We ran rev-vdW-DF2 on Ir(CH2CCH2) adsorbed on Ir(211) and found that its shortest bond from adsorbate Ir to surface Ir is 2.59 angstrom, its nearest-neighbour C_ads–Ir_surf distance is 2.01 angstrom, its largest C-H bond length inside the adsorbate is 1.10 angstrom, its largest Ir-C bond length inside the adsorbate is 2.20 angstrom and its max. C-C bond length (adsorbate) is 1.48 angstrom.